Simulation summary

Zr2Si/Si(110) interface, with Ag segregation; DFT-r2SCAN; specific interface energy γi 0.81 J/m2
MgIr2 on GaSb(001); DFT-r2SCAN; specific interface energy γi 0.52 J/m2
ScGa2 on GaN(10-10); DFT-r2SCAN; specific interface energy γi 0.63 J/m2
Sc3Si5 on Si(111), with segregated In; DFT-r2SCAN; specific interface energy γi 0.74 J/m2
Ni2P/AlGaN2(10-10) interface; DFT-r2SCAN; specific interface energy γi 1.52 J/m2
YPt2 on 3C-SiC(110); DFT-r2SCAN; specific interface energy γi 1.70 J/m2
PdGe/GaAs(110) interface; DFT-r2SCAN; specific interface energy γi 0.88 J/m2
Li/β-Ga2O3(001) interface; DFT-r2SCAN; specific interface energy γi -4.99 J/m2
V3Ge/AlGaN2(10-10) interface; DFT-r2SCAN; specific interface energy γi 1.81 J/m2
CaAl2/AlGaN2(0001) interface; DFT-r2SCAN; specific interface energy γi 0.19 J/m2
La/F-terminated diamond(001) interface; DFT-r2SCAN; specific interface energy γi -3.47 J/m2
RhSn2/ZnO(10-10) interface; DFT-r2SCAN; specific interface energy γi 1.02 J/m2
NbNi3/AlN(0001) interface; DFT-r2SCAN; specific interface energy γi 2.44 J/m2
PdBi2 on β-Ga2O3(001); DFT-r2SCAN; specific interface energy γi 1.42 J/m2
Mg2Y/ZnTe(001) interface; DFT-r2SCAN; specific interface energy γi -0.92 J/m2
Ti5Si3/AlGaSb2(110) interface; DFT-r2SCAN; specific interface energy γi 1.13 J/m2